First-principles data

crystal & symmetry & theory & result \\
\hline
RuTa$_{2}$ & I4/mmm, No. 139 & PBEsol+DMFT & largest local d moment surviving at long times in the paramagnet 0.154 μB; largest instantaneous d-shell moment m$_{inst}$ 1.518 μB; quasiparticle mass enhancement 1.126 \\
BiLu$_{3}$O$_{6}$Sb$_{2}$ & C2/m, No. 12 & SevenNet-0 (machine-learned potential) & volume per atom 17.5 Å3/atom \\